Computed values

| compound | symmetry | method | result |
|---|---|---|---|
| Ca2FeN2 | Pnma, orthorhombic | r²SCAN | theoretical energy band gap 0.74 eV |
| NaRa2AmO6 | Fm-3m, cubic | r2SCAN shifted to the HSE06 gap with spin–orbit coupling | E_onset (direct absorption, α = 10/μm) 4.76 eV; absorption coefficient at 589 nm from direct transitions 0.00 per μm; ideal solar conversion efficiency of a 0.5 micron thick PV cell without phonon-assisted absorption 0.2 % |